Computed values

[MEAM (force field)] NiCu8 in I4/mmm: Voigt–Reuss–Hill shear modulus = 55.59 GPa, aggregate Young's modulus Y (VRH) = 148.1 GPa, single-crystal elastic constant C11 = 244.4 GPa, single-crystal elastic constant C12 = 69.97 GPa, single-crystal elastic constant C13 = 127.9 GPa, single-crystal elastic constant C33 = 185.1 GPa
[r2SCAN meta-GGA] Na4Ag2SbBi in Amm2, neutral silver-site vacancy (V_Ag), 32-atom supercell: calculated largest energy gap near the Fermi level = 0.600 eV, calculated energy gap between occupied and unoccupied states = 0.000 eV
[r2SCAN+rVV10] Ga3NP2 in Imm2: volume per atom = 16.8 A^3/atom
[HSE06 hybrid DFT] Sc6Ge2N in Fm-3m: calculated E_gap = 0.00 eV